cubic GaAs (110) grown on monoclinic XeF4 (10-2) by r2SCAN+rVV10 with HSE06 band edges => valence band discontinuity ΔEv (positive if higher in GaAs) 1.41 eV, conduction band discontinuity ΔEc (positive if higher in GaAs) -1.93 eV
monoclinic Zn2V2O7 (021) grown on cubic GaP (110) by r2SCAN+rVV10 => W_sep 0.680 J m-2, minimum interfacial distance 1.65 Å, interface dipole 1.30 eV
Im-3m Mo(110) on P63/mmc Tc(10-10) by r2SCAN+rVV10 => W_sep 5.43 J m-2, minimum interfacial distance 2.40 Å, contact potential Vc 0.147 eV
cubic AlP (110) grown on tetragonal CaMoO4 (001) by r2SCAN+rVV10 => W_sep 0.957 J m-2, minimum interfacial distance 1.84 Å, interface dipole 0.835 eV
hexagonal WS2 (0001) grown on cubic InP (111)B by r2SCAN+rVV10 => W_sep 0.257 J m-2, minimum interfacial distance 3.44 Å, interface dipole -0.268 eV
Ccce AuSn4(010) on I41/a HfGeO4(112) by r2SCAN+rVV10 => minimum interfacial distance 2.13 Å, interface dipole -0.776 eV
tetragonal YVO4 (100) grown on tetragonal TbVO4 (100) by r2SCAN+rVV10 => W_sep 1.60 J m-2, minimum interfacial distance 2.29 Å, interface dipole -0.00201 eV
InGaAs2 (001) covered by Ni2Si by r2SCAN with HSE06 band edges (remark: this method failed a lab check: a barrier's change between two contacts on one III–V crystal; this method failed a lab check: a barrier's change between two nitrides or other such compounds on Si or Ge) => n-type SBH -0.0397 eV, p-type SBH 0.559 eV